According to GGA-PBEsol, N at the C position (site 4 of 8) in ZrSiC$_{2}$ [P3m1] (doped with 12.5% nitrogen) (remark: doubtful: the moment doesn't fit the electron count, so bands are partly filled on this k-mesh) has a total spin moment m$_{s}$ of the cell of 0.769 μ_B and a maximum local spin moment of 0.162 μ_B.
At the GGA-PBEsol level, intermetallic W$_{5}$Mo$_{4}$ [I4/mmm] shows a volume per atom of 15.6 A^3/atom.
According to optB88-vdW, the (110) surface of Heusler HfPd2Sn [Fm-3m] (6.9 Å film) has a WF of 4.46 eV.
At the r2SCAN+D3(BJ)-ATM level, Na substituting for Ca in Ca2Al2O5 [Ima2] (1 in 8) shows a total spin moment m$_{s}$ of the cell of 1 μ_B and a maximum local spin moment of 0.141 μ_B.
At the r²SCAN level, a (100)-oriented intermetallic CaAuGa surface [Imm2] (slab thickness = 4.5 Å) shows a theoretical band gap of 0.00 eV.
At the r²SCAN level, a neutral Y-on-Mg antisite (site 2 of 2) in CaMg6Y [P4/mmm] (32-atom cell) shows a density of electronic states g(E) within roughly 0.4 eV on either side of the Fermi level of 0.693 states/eV per atom.
At the GGA-PBEsol level, Pd at the Ni position (site 3 of 3) in intermetallic MoNi$_{5}$ [Cmmm] (1 in every 30 substituted) shows an energy of substitution of 0.14 eV.
At the PBEsol0 level, Cd at the Ga position (site 2 of 3) in In$_{5}$Ga$_{3}$Se$_{7}$S [P1] (1 in every 6 substituted) shows a theoretical maximum bandgap in the neighbourhood of the Fermi energy of 0.874 eV and a theoretical energy separation between the highest filled and lowest empty states of 0.000 eV.
At the GGA-PBEsol level, CaPb$_{4}$Te$_{2}$Se$_{3}$ [Cm] (remark: doubtful) shows a hole effective mass (harmonic mean over directions) of 0.226 m0.
At the HSE level, S at the N position in lanthanum aluminum nitride (La$_{3}$AlN) [R$\bar{3}$m] (1 in every 7 substituted) shows a density of electronic states g(E) within roughly 0.4 eV on either side of the Fermi level of 0.395 states/eV per atom.
According to OFR2, a neutral Mg-on-Ir antisite in MgYIr4 [F-43m] (24-atom cell) has a density of electronic states g(E) within roughly 0.4 eV on either side of the Fermi level of 0.693 states/eV per atom.
At the SevenNet-0 (machine-learned potential) level, intermetallic PtAg$_{4}$Cu$_{3}$ [Pmmm] shows an incompressibility of 107 GPa.